Q: What does DFT-r2SCAN give for Mo6TaV3 in P-1?
A: The resistivity × MFP, worst axis is 11.3 ×10⁻¹⁶ Ω m².

Task: estimate the DFT-r2SCAN result for TaRu2 in Cmmm.
Answer: resistivity × MFP, worst axis 12.4 ×10⁻¹⁶ Ω m²

Task: estimate the DFT-r2SCAN result for GaNi5Sc12 in Immm.
Answer: resistivity × MFP, worst axis 35.6 ×10⁻¹⁶ Ω m²

Q: What does DFT-r2SCAN give for YAuGa in Pnma?
A: The resistivity × MFP, worst axis is 24.3 ×10⁻¹⁶ Ω m².

Task: estimate the DFT-r2SCAN result for As2LaRhRu in I-4m2.
Answer: resistivity × MFP, worst axis 21.8 ×10⁻¹⁶ Ω m²

Q: What does DFT-r2SCAN give for Cu2S6Ta3 in Cmc21?
A: The resistivity × MFP, worst axis is 60.6 ×10⁻¹⁶ Ω m².

Task: estimate the DFT-r2SCAN result for Cu5YZn7 in Imm2.
Answer: resistivity × MFP, worst axis 12.7 ×10⁻¹⁶ Ω m²

Task: estimate the DFT-r2SCAN result for ordered Ni3Ga1.5Al0.5 in P21/m.
Answer: resistivity × MFP, worst axis 13.9 ×10⁻¹⁶ Ω m²

Task: estimate the DFT-r2SCAN result for AsBi2Pd3 in Cmc21.
Answer: resistivity × MFP, worst axis 29.0 ×10⁻¹⁶ Ω m²

Task: estimate the r²SCAN+U result for NiO6RuTe in P-31c.
Answer: resistivity × MFP, worst axis 589 ×10⁻¹⁶ Ω m² and charge-current spin polarization Pj 100 %

Task: estimate the DFT-r2SCAN result for Ni9Ge2S2 in I-4m2.
Answer: resistivity × MFP, worst axis 52.2 ×10⁻¹⁶ Ω m²

Q: What does DFT-r2SCAN give for LaSr3Zn4 in P4/mmm?
A: The resistivity × MFP, worst axis is 34.7 ×10⁻¹⁶ Ω m² and the charge-current spin polarization Pj is -7 %.

Task: estimate the DFT-r2SCAN result for Mo5Ta6Ti in Cmmm.
Answer: resistivity × MFP, worst axis 11.2 ×10⁻¹⁶ Ω m² and charge-current spin polarization Pj 3 %

Q: What does DFT-r2SCAN give for Pd2HfGe in Cmcm?
A: The resistivity × MFP, worst axis is 18.5 ×10⁻¹⁶ Ω m².

Task: estimate the DFT-r2SCAN result for InPdSr4 in C2/c.
Answer: resistivity × MFP, worst axis 45.4 ×10⁻¹⁶ Ω m² and charge-current spin polarization Pj 0.0 %

Q: What does DFT-r2SCAN give for V2Mn2Ga in I4mm?
A: The resistivity × MFP, worst axis is 483 ×10⁻¹⁶ Ω m² and the charge-current spin polarization Pj is 95 %.

Q: What does DFT-r2SCAN give for Ba5In4Mg in P4/mmm?
A: The resistivity × MFP, worst axis is 46.5 ×10⁻¹⁶ Ω m².

Q: What does DFT-r2SCAN give for Rh15SnTi4 in P4/mmm?
A: The resistivity × MFP, worst axis is 16.3 ×10⁻¹⁶ Ω m².

Q: What does DFT-r2SCAN give for HfCrGa5 in P4/mmm?
A: The resistivity × MFP, worst axis is 28.4 ×10⁻¹⁶ Ω m².

Task: estimate the DFT-r2SCAN result for CaNb3Se6 in P63/mcm.
Answer: resistivity × MFP, worst axis 120 ×10⁻¹⁶ Ω m²

Q: What does DFT-r2SCAN give for PSn in P4/mmm?
A: The resistivity × MFP, worst axis is 38.8 ×10⁻¹⁶ Ω m².

Task: estimate the DFT-r2SCAN result for InMg2Sr in Cmcm.
Answer: resistivity × MFP, worst axis 29.5 ×10⁻¹⁶ Ω m²

Task: estimate the DFT-r2SCAN result for Ca2Rh3Zr in Cmmm.
Answer: resistivity × MFP, worst axis 15.2 ×10⁻¹⁶ Ω m²

Q: What does DFT-r2SCAN give for TiTaPdCu in P4mm?
A: The resistivity × MFP, worst axis is 20.9 ×10⁻¹⁶ Ω m².

Task: estimate the DFT-r2SCAN result for Ga4InPt3Y2 in P-4m2.
Answer: resistivity × MFP, worst axis 33.9 ×10⁻¹⁶ Ω m²

Task: estimate the DFT-r2SCAN result for Co2HfYZn in Imm2.
Answer: resistivity × MFP, worst axis 26.6 ×10⁻¹⁶ Ω m²

Q: What does DFT-r2SCAN give for AuGa3Sc3 in Imm2?
A: The resistivity × MFP, worst axis is 46.8 ×10⁻¹⁶ Ω m² and the charge-current spin polarization Pj is 10 %.

Task: estimate the r²SCAN+rVV10 result for orthorhombic CuTe.
Answer: resistivity × MFP, worst axis 170 ×10⁻¹⁶ Ω m²

Q: What does DFT-r2SCAN give for Fe2Ni5Pt4 in C2/m?
A: The resistivity × MFP, worst axis is 14.7 ×10⁻¹⁶ Ω m² and the charge-current spin polarization Pj is 67 %.

Task: estimate the DFT-r2SCAN result for Al2Au6Sn in C2/m.
Answer: resistivity × MFP, worst axis 18.6 ×10⁻¹⁶ Ω m²

Q: What does DFT-r2SCAN give for InMgZn in P63/mmc?
A: The resistivity × MFP, worst axis is 15.4 ×10⁻¹⁶ Ω m².

Q: What does DFT-r2SCAN give for Mg6MnPt5 in Immm?
A: The resistivity × MFP, worst axis is 22.6 ×10⁻¹⁶ Ω m² and the charge-current spin polarization Pj is 33 %.